formula & space group & method & height above the crystal of the lowest other structure that a search finds, as a learned potential, and not DFT, relaxes both [meV per atom] \\
\hline
β-pyrochlore KOs2O6 & - & a learned potential & -40 \\
SrBe3O4 & P-62c & a learned potential & 69 \\
KLiSiF6 & #186 & a learned potential & -39 \\
Sr2Si5 & #38 & a learned potential & -61 \\
KLi2AlF6 & #186 & a learned potential & -26 \\
Mn4NCl5 & #157 & a learned potential & -29 \\
V2O3F4 & #2 & a learned potential & 6 \\
ordered K0.5Na0.5BS2 & #5 & a learned potential & -12 \\